First-principles data

The (112̄0) surface of Zr₇Hf in P6̄m2, hexagonal (slab: large) was studied in the study of adsorption in BEEF-vdW (on RPBE's structures), where its BEEF-vdW ensemble standard deviation of the CO adsorption energy equals 0.37 eV.
The (110) surface of Ga₂Ta₃N in P4₁32, cubic was studied in the study of adsorption in BEEF-vdW (on RPBE's structures), where its BEEF-vdW ensemble standard deviation of the CO adsorption energy equals 0.15 eV.
The (0001) surface of ZnRh₃Sr₂ in R3̄m, rhombohedral was studied in the study of adsorption in BEEF-vdW (on RPBE's structures), where its BEEF-vdW ensemble standard deviation of the CO adsorption energy equals 0.33 eV.
The (110) surface of Pt₅LaGe₂ in Immm, orthorhombic was studied in the study of adsorption in BEEF-vdW (on RPBE's structures), where its BEEF-vdW ensemble standard deviation of the CO adsorption energy equals 0.24 eV.
The (001) surface of InPt₇Si₂ in I4/mmm, tetragonal was studied in the study of adsorption in BEEF-vdW (on RPBE's structures), where its BEEF-vdW ensemble standard deviation of the CO adsorption energy equals 0.17 eV.
The (0001) surface of Zr2InN in P63/mmc (slab: large) was studied in the study of adsorption in BEEF-vdW (on RPBE's structures), where its BEEF-vdW ensemble standard deviation of the CO adsorption energy equals 0.28 eV.
The (011) surface of MnP-type PtGe in Pnma, orthorhombic was studied in the study of adsorption in BEEF-vdW (on RPBE's structures), where its BEEF-vdW ensemble standard deviation of the CO adsorption energy equals 0.15 eV.